Simulation summary

Al2Co2Ti (R3m), -1% uniaxial strain parallel to [0001] by r2SCAN meta-GGA → net moment 0.37 μB per atom
Al2MoTi3 (Cmmm), at the lattice parameters of Ti3MoGa2 by SevenNet-l3i5 (machine-learned potential) → shear modulus (Hill average) 25.24 GPa, Young's modulus (Hill average) 70.96 GPa, Poisson's ratio (Hill average) 0.406, longitudinal speed of sound in a polycrystal 5.560 km/s, transverse speed of sound in a polycrystal 2.216 km/s, elastic Debye temperature 297.9 K